## HgMgSe$_{2}$ in #122
HSE results
formation energy per atom: -0.9 eV per atom

## MgZnPI in Pmm2
MACE-MPA-0 (machine-learned potential) results
formation energy per atom: -0.6 eV per atom

## ZnHg$_{2}$SnTe$_{4}$ in #160
PET-MAD-S 1.6 (machine-learned potential) results
formation energy per atom: -0.2 eV per atom

## NiCo$_{2}$Ir in #139
r²SCAN results
remark: doubtful: a missing or small moment may come from starting with too little spin, or none
formation energy per atom: 0.2 eV per atom

## AlKSTe in #24
PET-OMat-S (machine-learned potential) results
formation energy per atom: -1.0 eV per atom

## Ga7P2As4Sb in R3m
DFT-LDA results
remark: doubtful: it includes the strain energy of another functional's geometry
formation energy per atom: -0.3 eV per atom

## Al$_{2}$AuPd in #164
LAK results
formation energy per atom: -0.4 eV per atom

## BiScO3 in R3m
SevenNet-l3i5+D3(BJ) (machine-learned potential) results
formation energy per atom: -2.4 eV per atom

## ScY$_{4}$P$_{5}$ in #87
OFR2 results
formation energy per atom: -1.7 eV per atom

## CdSn$_{2}$O$_{3}$ in #31
rev-vdW-DF2 results
formation energy per atom: -1.2 eV per atom

## PtAg$_{9}$ in #47
HSE results
formation energy per atom: 0.0 eV per atom

## NaBBr₄ in Cmcm, orthorhombic
DFT-LDA results
formation energy per atom: -1.1 eV per atom

## Ga$_{3}$ZnCu$_{4}$ in #166
GGA-PBEsol results
formation energy per atom: 0.0 eV per atom

## perovskite AlTi$_{3}$C
rSCAN results
remark: doubtful: it includes the strain energy of another functional's geometry
formation energy per atom: -0.7 eV per atom

## C$_{18}$H$_{10}$Cl$_{2}$O$_{2}$Te$_{2}$ in #14
DFT-LDA results
remark: doubtful: it includes the strain energy of another functional's geometry
formation energy per atom: -0.1 eV per atom

## InTa$_{2}$ in #139
HSE results
formation energy per atom: 0.0 eV per atom